Computed values

ordered Sr₀.₅Ca₀.₅Br in R3̄m | DFT-LDA | lowest zone-center optical phonon frequency (negative if imaginary): -32.52 cm-1